DFT results

formula  case  method  remark  electric quadrupole coupling constant C_Q of the O-17 nucleus [MHz]  EFG asymmetry parameter η
low-density amorphous InGaZnO₄ (5.24 g/cm³)  O atom (bonded to 3 In; 2.21 Å from the defect) at an O vacancy (charge 0; the missing O was bonded to 3 In and 1 Zn; nearest metals In at 1.5 Å, In at 2.0 Å, Zn at 2.8 Å, In at 2.8 Å and In at 3.3 Å)  r2SCAN  such values missed their lab check; a learned potential made the glass  -3.79  0.69